## amorphous form of InGaZnO$_{4}$, Zn atom (neighbours O at 1.87, 1.99, 2.06, 2.08 and 2.26 Å; nearest metal Ga at 2.90 Å), non-defective cell, melt-quench realization 5
DFT (r2SCAN) results
remark: not checked against measurements; a learned potential made the glass
initial-state Zn 1s binding-energy shift (relative to its element's mean in the defect-free film): -0.27 eV